Calculated properties

When MgZnF4 (magnesium zinc fluoride) (Pnc2) is calculated with r2SCAN (remark: signs depend on the cell's orientation), the piezoelectric strain coefficient (d15) is -1.8 pC/N, the piezoelectric strain coefficient (d24) is 2.6 pC/N, the piezoelectric strain coefficient (d31) is -0.9 pC/N, the piezoelectric strain coefficient (d32) is 1.7 pC/N and the piezoelectric strain coefficient (d33) is -0.9 pC/N.
When negative charge carriers (e⁻) in Ag2MgSiS4 (I-42m) is calculated with r2SCAN + SOC, the Seebeck coefficient at 900 K (doping 1e+18 per cm³) is -466 μV/K, the Seebeck coefficient at 900 K (doping 1e+19 per cm³) is -272 μV/K and the Seebeck coefficient at 900 K (doping 1e+20 per cm³) is -108 μV/K.